Computed values

Formula & Symmetry & System & Method & Remark & Electron affinity [eV] & experimental value \\
\hline
4H-SeZn(101̄0) & - & 6.9 Å film & PBEsol & - & 4.06 & SeZn (F-43m): electron affinity 4.09 eV (300 K) \\
AgS₃Ta(110) & Cmcm, no. 63 & 13.2 Å film & rev-vdW-DF2 & - & 5.61 & - \\
AlBN₂(112̄0) & P3m1, no. 156 & 5.7 Å film & PBEsol & - & 2.79 & - \\
ordered Mg₀.₂₅Zn₀.₇₅O(010) & Amm2, no. 38 & 11.9 Å film & PBEsol & - & 5.84 & - \\
Bi₂Se₂Te & C2/m, no. 12 & 2D sheet, 2 layers & PBE+D4 & - & 4.79 & - \\
SrPbBr2I2 & C2/m & sheet, 2 layers & PBE+D3(BJ) & - & 3.78 & - \\
AlClO & Pmmn, no. 59 & 2D sheet, 1 layer & PBEsol+D3 & - & 1.75 & - \\
ordered HgSe₀.₅Te₀.₅(112̄0) & R3m, no. 160 & 11.2 Å film & HSEsol & - & 4.65 & - \\
α-Ge(001) & - & 8.5 Å film, hydrogen-capped & optB88-vdW & - & 3.77 & - \\
Sb₂Se₃ & - & I incorporated on the Se sublattice (site 1 of 3) in a sheet, 5.56% I & HSE06 & doubtful & 4.05 & - \\
1T-HfS₂ & - & 2D sheet, 2 layers & vdW-DF-cx & - & 5.20 & - \\
hexagonal GaTe & - & 2D sheet, 2 layers & PBE+D3(BJ) & - & 4.07 & - \\